Computed values

Compound & Space group & Case & Theory & Electronic density of states near the Fermi level (within about 0.4 eV) [states/eV per atom] \\
\hline
ZrMoS4 & #59 & +2.4% uniaxial strain along [100] & OFR2 & 0.592 \\